Calculated properties

Si occupying a Ru site at the coincidence-site-lattice Σ7 (321)[-111] symmetric tilt boundary in CsCl-type RuAl, replacing ruthenium 2.1 Å from the grain-boundary plane, one solute atom for every 1.00 nm² / r2SCAN (remark: not checked against measurements) / segregation energy from substitutional solution in the RuAl bulk (negative when the solute is bound) -0.94 eV